DFT results

Calculations on H transfer to the surface, BH<sub>2</sub>OC(CH<sub>3</sub>)(CHC(CH<sub>3</sub>)(O))* → BHOC(CH<sub>3</sub>)(CHC(CH<sub>3</sub>)(O))* + H*, on Mo(111) with rev-vdW-DF2 (remark: this method missed its lab check; a lower, chelated state may have been missed) yield an activation energy (E<sub>a</sub>) relative to the adsorbed reactant state of 0.03 eV.
With RPBE//rev-vdW-DF2, we obtain for the reaction IrCp(CO)2* → Ir(CO)2* + (Cp)* on Ir(111) (remark: an adsorbate's ring lies on the surface, and has nearly left its metal) an activation energy (E<sub>a</sub>) relative to the adsorbed reactant state of 0.43 eV.